- gaseous B(vinyl)3⁺, doublet, cation of: trivinylborane: ωB97X-D3(BJ) Hirshfeld charge on the B atom 0.23 e, least positive Hirshfeld charge on one vinyl ligand 0.14 e, most positive Hirshfeld charge on one vinyl ligand 0.32 e, Hirshfeld spin population on the B atom 0.05, lowest Hirshfeld spin population on one vinyl ligand 0.00, highest Hirshfeld spin population on one vinyl ligand 0.48